When rhodium on the nickel site (Rh$_{Ni}$) in fluorite-type NiSi$_{2}$ (1 in 8) is calculated with DFT-PBEsol, the substitutional energy is -0.42 eV.
We ran DFT-PBEsol on tungsten on the cadmium site (W$_{Cd}$) in B1 CdSe (1 in 16) (remark: doubtful: a missing or small moment may come from starting with too little spin, or none) and found that its substitutional energy is 2.29 eV.
When sulfur on the nitrogen site (S$_{N}$) (site 2 of 3) in monoclinic yttrium tungsten nitride YWN$_{3}$ [Pm, monoclinic] (1 in 21) is calculated with DFT-r2SCAN, the substitutional energy is 0.45 eV.
When tungsten on the molybdenum site (W$_{Mo}$) (site 2 of 2) in hexagonal potassium molybdenum arsenide K$_{2}$Mo$_{3}$As$_{3}$ [P-6m2, hexagonal] (1 in 12) is calculated with BEEF-vdW (remark: doubtful: it includes the strain energy of another functional's geometry), the substitutional energy is 0.36 eV.
We ran PET-OMAD-S (machine-learned potential) on potassium on the scandium site (K$_{Sc}$) in AlB2-type ScB$_{2}$ (1 in 8) and found that its substitutional energy is 7.12 eV.
We ran DFT-r2SCAN on molybdenum on the titanium site (Mo$_{Ti}$) (site 1 of 2) in rhombohedral hafnium titanium chromium nitride HfTi$_{2}$Cr$_{2}$N$_{5}$ [R3m, rhombohedral] (1 in 8) (remark: doubtful: it includes the strain energy of another functional's geometry) and found that its substitutional energy is 3.04 eV.
We ran r²SCAN+SOC on Sb substituting for Cr (14-fold site) in Cr [Pm-3n] (1 in 32) (remark: doubtful: it includes the strain energy of another functional's geometry) and found that its substitutional energy is 1.46 eV.
When Y substituting for La in La2ScIr4Ga3 [C222] (1 in 6) is calculated with MACE-MPA-0 (machine-learned potential), the substitutional energy is 0.13 eV.
When oxygen on the boron site (O$_{B}$) in AlB2-type TiB$_{2}$ [P6/mmm, hexagonal] (1 in 16) is calculated with SevenNet-l3i5 (machine-learned potential), the substitutional energy is 2.13 eV.
When bismuth on the yttrium site (Bi$_{Y}$) (8-fold site) in hexagonal yttrium germanide Y$_{5}$Ge$_{3}$ [P6$_{3}$/mcm, hexagonal] (1 in 20) is calculated with DFT-HSE06, the substitutional energy is 1.93 eV.
We ran DFT-r2SCAN on Ru substituting for Mn (site 2 of 2) in MnP4 [Cc] (1 in 8) and found that its substitutional energy is -0.49 eV.
We ran PET-MAD-S 1.6 (machine-learned potential) on fluorine on the boron site (F$_{B}$) in tetragonal tungsten boride W$_{2}$B [I4/mcm, tetragonal] (1 in 8) and found that its substitutional energy is 3.20 eV.
When zinc on the copper site (Zn$_{Cu}$) in orthorhombic lanthanum copper oxide LaCuO$_{3}$ [Imma, orthorhombic] (1 in 8) is calculated with DFT-HSE06 (remark: doubtful: the cells may differ in a second way, such as a distortion that only some of them made, so their differences needn't come from the stated change), the substitutional energy is -2.68 eV.
When cadmium on the silver site (Cd$_{Ag}$) in cubic silver niobium sulfide Ag$_{3}$NbS$_{4}$ [P-43m, cubic] (1 in 12) is calculated with DFT-HSE06, the substitutional energy is 0.47 eV.
When tin on the phosphorus site (Sn$_{P}$) (site 6 of 6) in orthorhombic In$_{4}$Ga$_{3}$P$_{6}$As [Imm2, orthorhombic] (1 in 12) is calculated with PET-MAD-S 1.6 (machine-learned potential), the substitutional energy is 1.79 eV.
When Lu substituting for Ca in Ca2Bi2Se5 [P-3m1] (1 in 8) is calculated with PET-MAD-S 1.6+D3(BJ) (machine-learned potential), the substitutional energy is -0.01 eV.
We ran r²SCAN+D3(BJ) on sodium on the titanium site (Na$_{Ti}$) in 1T-TiS$_{2}$ [P-3m1, trigonal] (1 in 9) and found that its substitutional energy is 5.50 eV.
We ran PET-MAD-S 1.6 (machine-learned potential) on Al substituting for B in CuHg2BSe4 [I-4] (1 in 5) and found that its substitutional energy is -2.19 eV.
When titanium on the yttrium site (Ti$_{Y}$) in hexagonal intermetallic YCu$_{2}$Zn$_{3}$ [P6/mmm, hexagonal] (1 in 6) is calculated with DFT-PBEsol, the substitutional energy is 1.64 eV.
We ran PET-OMat-S (machine-learned potential) on molybdenum on the vanadium site (Mo$_{V}$) in tetragonal vanadium nickel silicide VNi$_{2}$Si$_{3}$ [P-4m2, tetragonal] (1 in 4) and found that its substitutional energy is 1.00 eV.
When silver on the copper site (Ag$_{Cu}$) in L21 TiCu$_{2}$Al (1 in 16) is calculated with DFT-r2SCAN, the substitutional energy is 0.80 eV.
We ran DFT-HSE06 on manganese on the zinc site (Mn$_{Zn}$) (site 3 of 4) in monoclinic cadmium zinc oxide Cd$_{3}$Zn$_{4}$O$_{7}$ [Cm, monoclinic] (1 in 12) and found that its substitutional energy is -0.76 eV.
We ran DFT-HSE06 on gallium on the tin site (Ga$_{Sn}$) (site 3 of 3) in orthorhombic intermetallic MgLa$_{2}$Pt$_{3}$Sn$_{4}$ [C222, orthorhombic] (1 in 12) (remark: doubtful: it includes the strain energy of another functional's geometry) and found that its substitutional energy is 0.08 eV.
We ran DFT-r2SCAN on Zn substituting for Mn in MnFe4 [R-3m] (1 in 7) (remark: doubtful: the cell isn't fully relaxed) and found that its substitutional energy is -0.86 eV.